{"compound": "vitreous GeSe", "system": "one N2 molecule", "method": "r²SCAN on r²SCAN+rVV10 geometries", "remark": "not checked against measurements; a learned potential made the glass", "solution energy at the most stable site (relative to the free gas, negative if bound, median of 5 cells) [eV]": 0.50}
{"compound": "SiO2 (amorphous, Si:OH = 6:1, model formula Si36O75H6)", "system": "one NO molecule", "method": "rev-vdW-DF2 on r²SCAN+rVV10 geometries", "remark": "not checked against measurements; the glass is a bond-switching model; the search can miss sites where the gas takes an electron or reacts", "solution energy at the most stable site (relative to the free gas, negative if bound, median of 5 cells) [eV]": -0.31}
{"compound": "vitreous GeS2", "system": "one HF molecule", "method": "PBE0-D3(BJ) on r²SCAN+rVV10 geometries", "remark": "not checked against measurements; a learned potential made the glass", "solution energy at the most stable site (relative to the free gas, negative if bound, median of 5 cells) [eV]": -0.41}
{"compound": "vitreous GeSe2", "system": "one triplet O2 molecule", "method": "PBE0-D3(BJ) on r²SCAN+rVV10 geometries", "remark": "not checked against measurements; a learned potential made the glass; the search can miss sites where the gas takes an electron or reacts", "solution energy at the most stable site (relative to the free gas, negative if bound, median of 5 cells) [eV]": -0.18}
{"compound": "vitreous HfAl2O5", "system": "one Kr atom", "method": "PBE0-D3(BJ) on r²SCAN+rVV10 geometries", "remark": "not checked against measurements; a learned potential made the glass; in some cells counted from a lower form of the glass", "solution energy at the most stable site (relative to the free gas, negative if bound, median of 5 cells) [eV]": 1.65}
{"compound": "vitreous MgSiO3", "system": "one He atom", "method": "PBE0-D3(BJ) on r²SCAN+rVV10 geometries", "remark": "not checked against measurements; a learned potential made the glass", "solution energy at the most stable site (relative to the free gas, negative if bound, median of 5 cells) [eV]": 0.02}
{"compound": "vitreous Sc2O3", "system": "one Kr atom", "method": "r²SCAN+rVV10", "remark": "not checked against measurements; a learned potential made the glass", "solution energy at the most stable site (relative to the free gas, negative if bound, median of 5 cells) [eV]": 2.66, "solution energy E_sol including ZPE at the lowest-energy site (vs. the free gas, negative = bound, median of 5 cells) [eV]": 2.69}
{"compound": "vitreous Y2Si2O7", "system": "one H2 molecule", "method": "rev-vdW-DF2 on r²SCAN+rVV10 geometries", "remark": "not checked against measurements; a learned potential made the glass", "solution energy at the most stable site (relative to the free gas, negative if bound, median of 5 cells) [eV]": -0.05}
{"compound": "a-SiOₓ (x = 1.5, Si44O66 model)", "system": "one N2 molecule", "method": "PBE0-D3(BJ) on r²SCAN+rVV10 geometries", "remark": "not checked against measurements; the glass is a bond-switching model; in some cells a lower site may be missing", "solution energy at the most stable site (relative to the free gas, negative if bound, median of 5 cells) [eV]": -0.27}